## copper oxide Cu3O2 (space group #141)
r2SCAN+U results
altermagnetic (AM) stabilisation energy ΔE = min(E_non-AM) − min(E_AM): -2.8 meV per magnetic atom

## copper molybdate (space group #15)
r2SCAN+U results
altermagnetic (AM) stabilisation energy ΔE = min(E_non-AM) − min(E_AM): -1.6 meV per magnetic atom

## YbMnSiO5 (space group #2)
DFT-r2SCAN results
altermagnetic (AM) stabilisation energy ΔE = min(E_non-AM) − min(E_AM): -4.9 meV per magnetic atom

## cupric oxide (space group #131)
r2SCAN+U+rVV10 results
altermagnetic (AM) stabilisation energy ΔE = min(E_non-AM) − min(E_AM): -5.1 meV per magnetic atom

## rutile MoO2 (space group P42/mnm)
r2SCAN+U results
altermagnetic (AM) stabilisation energy ΔE = min(E_non-AM) − min(E_AM): -178.8 meV per magnetic atom

## Ca2FeNbO6 (space group P21/c)
DFT-r2SCAN results
altermagnetic (AM) stabilisation energy ΔE = min(E_non-AM) − min(E_AM): -16.0 meV per magnetic atom

## bismuth ruthenium oxide Bi2RuO5 (space group #14)
DFT-r2SCAN results
altermagnetic (AM) stabilisation energy ΔE = min(E_non-AM) − min(E_AM): -111.7 meV per magnetic atom

## MnPdGe (space group Pnma)
DFT-r2SCAN results
altermagnetic (AM) stabilisation energy ΔE = min(E_non-AM) − min(E_AM): -48.7 meV per magnetic atom